{"compound": "Ir dissolved interstitially in low-k organosilicate glass (SiCOH) with two CH3 groups for every three Si", "system": "charge 0, mean over cells", "method": "DFT (r2SCAN)", "remark": "the glass is a bond-switching model; a saddle is unconfirmed", "Q_Bader(Ir) at the saddle point of the migration path [e]": 0.11, "total magnetisation at the diffusion saddle point [Bohr magnetons]": 1, "d_min(Ir–X), X = any atom, migration saddle point [Å]": 1.66, "strain energy of the amorphous host at the migration saddle point [eV]": 3.47}